{"formula": "lanthanum palladium phosphide LaPd8P2", "sg": "C2/m", "xc": "r²SCAN", "electric field gradient Vzz at La [×10²¹ V/m²]": -3.11, "quadrupole asymmetry parameter for lanthanum": 0.44, "abs(CQ) for La [MHz]": 15.5, "highest-frequency La NQR line [MHz]": 3.25, "electric field gradient Vzz at P [×10²¹ V/m²]": -2.62, "quadrupole asymmetry parameter for phosphorus": 0.89}